Simulation summary

We ran DFT-LDA on Ge (P = 1.5 GPa) and found that its cell parameter a is 5.581 angstrom, its avg. NN distance r_NN is 2.417 angstrom and its average of the 4 shortest interatomic distances from the Ge site is 2.417 angstrom. Experiment gives Ge (cubic, Fd-3m) at ambient pressure a = 5.658 Å.